Task: estimate the MACE-MPA-0 (machine-learned potential) result for Ba$_{4}$Zr$_{3}$O$_{10}$ (barium zirconium oxide) (No. 139).
Answer: formation energy -3.31 eV/atom